First-principles data

r²SCAN predicts that the Pt_Si defect in cubic trinickel silicide (#221) (rich limits set by the pure elements or spontaneous vacancies, ignoring other compounds) (remark: not checked against measurements) has a heat of solution of bulk platinum at the Ni-rich limit of 0.91 eV and a heat of solution of bulk platinum at the Si-rich limit of 2.65 eV.
ωB97X-D3(BJ) predicts that the transition state of the gas-phase silylation TaH3Cp2 + SiH4 → TaH3(SiH3)Cp + CpH (singlet path) has a length of the developing hydrogen–carbon bond of 1.23 Å and a Mayer bond index for the forming H-C bond of 0.63.
rev-vdW-DF2//r²SCAN+rVV10 gives SiH(NMe2)3 adsorbed on bare β-Si3N4(0001) (coverage 0.67 per nm², intact) (remark: not checked against measurements; the surface is metastable, as it has a lower form; at best metastable, as a reacted form is lower in r2SCAN+rVV10) a ΔE_ads (negative means binding) of -3.08 eV.
r²SCAN with semicore states gives an In atom (bonded to 5 O at 2.06 to 2.17 Å) in amorphous In-Ga-Zn oxide (In:Ga:Zn = 10:1:1) (defect-free, quenched sample 7) (remark: such values missed their lab check, which had only other elements; a learned potential made the glass) a ¹¹⁵In NQCC (C_Q) of 333 MHz.
RPBE on r²SCAN geometries gives vacancy-mediated migration of Sn in trigonal Ni2Al3 (#164) (starting from Sn on Ni's site and a vacancy of Ni, whose lowest pair has Sn moved to Al's site) (remark: not checked against measurements; the host rearranges differently round the pair and the lone vacancy) a vacancy–solute binding energy, positive for attraction of 1.19 eV.
r²SCAN+rVV10 with HSE06 band edges gives interstitial Cr in Al4Sb3As (P-43m) (an ordered alloy, in the growth that favours it most, with chemical potentials relative to the elements of -0.13 eV for Cr) (remark: a lower state may be missing; the defect may not keep this charge in a larger cell; an unsure finite-size correction; not checked against measurements) a formation energy in the +3 charge state with the Fermi level at the valence band maximum of 0.81 eV.
optB88-vdW//rev-vdW-DF2 predicts that H adatom added to Co/Si-terminated CoSi(100) precovered with H at 15.4 nm⁻² (1.56 nm² cell) (remark: the same calculation in rev-vdW-DF2 missed its lab check on clean surfaces) has a formation energy E_f with respect to gaseous H2 of 0.01 eV.
HSE06 on r²SCAN+rVV10 geometries gives Be-Sn co-doped wurtzite GaN with 4.17% Be and 4.17% Sn on the cation sites (stress-free, one quasi-random Ga44Be2Sn2N48 cell) (remark: this method missed its lab check) a calculated E_gap (counting any defect levels) of 3.03 eV.
HSE06-D3//r²SCAN+rVV10 predicts that ClF3 adsorbed on hydroxylated monoclinic HfO2(001) with 7.6 × 10¹⁴ bridging OH per cm² (coverage 0.95 per nm², reacted: split into F2Cl (on Hf and O) and F (on Hf), 1 Cl-F bond opened) (remark: not checked against measurements; other products may be lower) has a reactive adsorption energy relative to the gas-phase molecule (negative = exothermic) of -2.48 eV.
transition-state theory on RPBE with r²SCAN+rVV10's prefactor gives a single adatom of Ni at a step of type A (square microfacet) on Ir(111) (remark: the same calculation in r2SCAN+rVV10 missed its lab check on barriers; functionals disagree on its spin) a jump rate per path over the step edge to the lower terrace at 25 °C of 4.3e+06 s⁻¹, a jump rate per path over the step edge to the lower terrace at 100 °C of 6.4e+07 s⁻¹, a jump rate per path over the step edge to the lower terrace at 250 °C of 1.4e+09 s⁻¹ and a jump rate per path over the step edge to the lower terrace at 400 °C of 7.8e+09 s⁻¹.
harmonic transition-state theory on rev-vdW-DF2 gives the reaction Co(Me-amd)2* → Co(CH3NC(CH2)NCH3)(Me-amd)* + H* on Si-terminated CoSi2(111) precovered with 6.1 Co per nm² (1.49 nm² cell, Me-amd: N,N'-dimethylacetamidinate) (remark: this method missed its lab check on clean surfaces' barriers; the program warned about an electronic state; may be too fast, as any rise to the separated fragments isn't counted) a log10 of the forward rate coefficient in s⁻¹ at 200 °C of 6.7, a log10 of the forward rate coefficient in s⁻¹ at 300 °C of 7.6, a log10 of the forward rate coefficient in s⁻¹ at 400 °C of 8.3 and a log10 of the reactive sticking coefficient at 300 °C of 0.0.
HSE06 on r²SCAN+rVV10 geometries predicts that single-layer AgBiP2Se6 with the CuInP2S6 structure (in a form with no polar shift, on the polar form's lattice) (remark: not checked against measurements) has an energy measured from the polar state of 5.43 meV per 10-atom cell.